First-principles data

Q: What does r2SCAN give for an O atom (bonded to 1 In and 3 Zn; 2.92 Å from the defect) at an O vacancy (charge +2; the missing O was bonded to 1 In, 1 Ga and 1 Zn; nearest metals Zn at 2.4 Å, In at 2.5 Å, Ga at 2.7 Å, Zn at 3.0 Å and In at 3.2 Å) in low-density amorphous InGaZnO4 (5.53 g/cm³) (remark: such values missed their lab check; a learned potential made the glass)?
A: The quadrupole coupling C_Q of ¹⁷O is 2.94 MHz and the field-gradient asymmetry η is 0.66.

Q: What does LAK on r2SCAN geometries give for an O atom (bonded to 1 In and 2 Ga; 3.49 Å from the defect) at an O vacancy holding two H (charge +2; as one H on metal and a hydroxyl; the missing O was bonded to 1 Ga and 3 Zn; nearest metals Ga at 1.7 Å, Zn at 2.1 Å, Zn at 2.2 Å, Zn at 2.7 Å and Ga at 3.0 Å) in amorphous In-Ga-Zn oxide (In:Ga:Zn = 1:3:2) (remark: such values missed their lab check; a learned potential made the glass; includes a lasting rearrangement of the glass)?
A: The quadrupole coupling C_Q of ¹⁷O is 3.81 MHz.